According to r²SCAN+rVV10, BaTe3 (P-421m) has a ΔE(VB1–VB2) of 0.00 eV.